Simulation summary

[LDA] WC on 3 nm HfO2 and 0.5 nm SiO2, cap plane with 2 Y, contact plane with 2 Ta: Vth = 0.667 V, log10 of the gate leakage current density = -10.9 A/cm², areal carrier density in the channel = 0.559 10¹²/cm², effective metal work function = 4.88 eV, work of separation per unit area = 5.87 J m-2
[drift-diffusion with the PBEsol barrier (HSE06 oxide band edges)] TaC on 1.2 nm HfO2 and 0.4 nm SiO2, oxygen plane with 3 C: Vth = 0.415 V, areal carrier density in the channel = 6.59 10¹²/cm²
[r2SCAN] TiN/HfO2 (2.75 nm)/SiO2 (0.4 nm) gate stack with 1 Sc and 1 Y in the cap plane, 3 vacancies in the oxygen plane and 4 vacancies in the contact plane: Vth = 0.540 V, log10 of the gate leakage current density = -7.93 A/cm², areal carrier density in the channel = 2.45 10¹²/cm², effective metal work function = 4.74 eV
[LDA] MoC-gated 2.8 nm HfO2 on 0.4 nm SiO2 IL (Al ×1 in cap plane, N ×1 in O plane): Vth = 0.0314 V, log10 of the gate leakage current density = -5.36 A/cm², effective metal work function = 4.24 eV, work of separation per unit area = 5.41 J m-2
[r2SCAN] HfN/HfO2(2.1 nm)/SiO2(0.5 nm) MOS structure whose oxygen and contact planes respectively contain 3 N and 4 W: Vth = 0.0701 V, log10 of the gate leakage current density = -3.03 A/cm², effective metal work function = 4.27 eV